## CoPtO2 [R-3m]
r2SCAN+U results
partial DOS of Co 3d states at E_F per eV and Co atom: 0.010
partial DOS of Pt 5d states at E_F per eV and Pt atom: 0.29
partial DOS of O 2p states at E_F per eV and O atom: 0.009